Calculated properties

| Compound | Space group | Case | Theory | Remark | Highest-frequency Γ mode without LO–TO splitting [cm-1] |
|---|---|---|---|---|---|
| ZrP2O6F2 | P-3m1 | +3% biaxial strain in the (0001) plane, other dimensions held | HSE06+D3(BJ) | without LO-TO splitting | 1135 |
| MoCl6 | P-31m, No. 162 | - | rVV10 | without LO-TO splitting | 365 |
| CoNi2IrAl4 | Pmmm | - | SevenNet-l3i5 (machine-learned potential) | without LO-TO splitting | 398 |
| TiGeN2O | Cc, No. 9 | - | PBEsol | without LO-TO splitting | 875 |
| In4AlAs5 | I-4m2 | on the lattice of In4AlP5 | PBEsol | without LO-TO splitting | 380 |
| Ga7Cu | Fm-3m, No. 225 | at the lattice parameters of AgGa7 | PET-OMat-S (machine-learned potential) | without LO-TO splitting | 134 |
| Ba3Sb2O8 | R-3m, No. 166 | biaxial ε∥ = -2.4%, (0001) plane | HSE06 | without LO-TO splitting | 791 |
| Bi2CuRuO6 | R3, No. 146 | under 2 GPa pressure | PBEsol | not the ground state; without LO-TO splitting | 591 |